compound  symmetry  case  method  remark  isotropic hyperfine interaction with the ²⁹Si nucleus [MHz]  A_dip(²⁹Si) (A∥ = A_iso + 2A_dip) [MHz]
hafnon (hafnium(IV) silicate)  -  Al_Si-Hᵢ associate, charge +1, spin 1/2, about C1 symmetry, nucleus: Si with 4 O at 1.62 to 1.63 Å, 3.43 Å from the atom with the most spin  HSE  the isotropic part lacks core polarization  2.23  -0.36
zinc-blende SiGe  F-43m  Ga on Si's site next to interstitial H, an ordered alloy, charge -1, spin 1/2, about Cs symmetry, nucleus: Si with 4 Ge at 2.39 to 2.40 Å, 8.23 Å from the atom with the most spin, mean of 2 alike  HSE  this charge is never the stable one; probably depends on the cell's size; the isotropic part lacks core polarization  -28.1  -1.17
β-trisilicon tetranitride  -  Sc_Si center, charge 0, spin 1/2, about Cs symmetry, nucleus: Si with 4 N at 1.73 to 1.75 Å, 3.33 Å from the atom with the most spin, mean of 4 alike  r2SCAN on HSE06 geometries  the isotropic part lacks core polarization  5.40  -0.48
diamond cubic Si  Fd-3m  Ga on Si's site next to interstitial Co, charge 0, spin 1, about C3v symmetry, nucleus: Si with 4 Si at 2.35 to 2.36 Å, 4.49 Å from the atom with the most spin, mean of 6 alike  HSE  the isotropic part lacks core polarization  -4.71  -0.46
4H-carborundum  -  complex formed by a silicon antisite on the carbon site and a vanadium dopant on a silicon site, 4H polytype, charge +2, spin 1/2, on the hexagonal site of C and the hexagonal site of Si, about Cs symmetry, nucleus: Si with 4 C at 1.86 to 1.93 Å and 1 V at 2.64 Å, 2.64 Å from the atom with the most spin  PBEsol on HSE06 geometries  the isotropic part lacks core polarization  -9.02  0.26
monoclinic zirconium(IV) oxide  -  Si_Zr-Si_Zr associate, charge -1, spin 1/2, about C1 symmetry, nucleus: Si with 6 O at 1.78 to 1.87 Å, part of the defect, 3.31 Å from the atom with the most spin  r2SCAN on HSE06 geometries  this charge is never the stable one; the isotropic part lacks core polarization  -88.8  -1.45
wurtzite AlN  P63mc  S on N's site next to Si on Al's site, charge +1, spin 1/2, about Cs symmetry, nucleus: Si with 3 N at 1.77 to 1.78 Å and 1 S at 2.30 Å, part of the defect and with the most spin  r2SCAN on HSE06 geometries  the isotropic part lacks core polarization  -309  -44.3
rutile germanium(IV) oxide  P4₂/mnm  Si_Ge-V_O associate, charge +1, spin 1/2, about C2v symmetry, nucleus: Si with 5 O at 1.67 to 1.76 Å, part of the defect, 3.76 Å from the atom with the most spin  HSE  this charge is never the stable one; the isotropic part lacks core polarization  -3.42  -1.03